Calculations on rhombohedral In2O6SnZn (R3, rhombohedral) with r2SCAN meta-GGA yield a magnetic moment of 0.0 μB per atom.
Calculations on rhombohedral In2Te6Zn3 (R3, rhombohedral) with r2SCAN meta-GGA yield a formation energy of -0.5 eV per atom.
With r²SCAN+rVV10, we obtain for orthorhombic HfRhZn (Pnma, orthorhombic) a density of 11.78 g/cm³, an energy above competing phases of 77 meV/atom, a cohesive energy of 5.39 eV/atom and a states at Fermi level of 0.48 per eV per atom.
Calculations on tetragonal MgN2Zr (I41/amd, tetragonal) with r2SCAN meta-GGA yield a magnetic moment of 0.0 μB per atom.
Calculations on monoclinic Au2CsCuS2 (C2/m, monoclinic) with HSE06 hybrid DFT yield a theoretical band gap of 2.4 eV.
With the bands' velocities (r²SCAN, with PBEsol's spin-orbit correction), we obtain for orthorhombic CuPd8Sb2 (Immm, orthorhombic) a plasma energy in r2SCAN, with any correction for spin-orbit coupling of 4.43 eV.
Calculations on cubic CoV (Pm-3m, cubic) with Meep, on r²SCAN yield a wire-grid extinction ratio at 248 nm of 27.2 dB and a wire-grid transmittance at 248 nm of 59 %.
Calculations on orthorhombic Al4La4O15SrTi (Pmma, orthorhombic) with r2SCAN meta-GGA yield a shear modulus of 137 GPa and a Young's modulus of 337 GPa.